- Cu at the Σ9 symmetric tilt GB in bcc Mo with boundary plane (114) and tilt axis [1-10], substituted for Mo, areal solute concentration 1.19 atoms/nm²: LAK + Landauer transport (remark: the same calculation in r2SCAN missed its lab check on pure metals' clean boundaries; may not be converged) specific resistance added to the clean boundary's -0.041 fΩ m², specific resistance 0.918 fΩ m², mean electron reflection probability 52.1 %, Landauer conductance per area 0.5675 ×10¹⁵ S/m²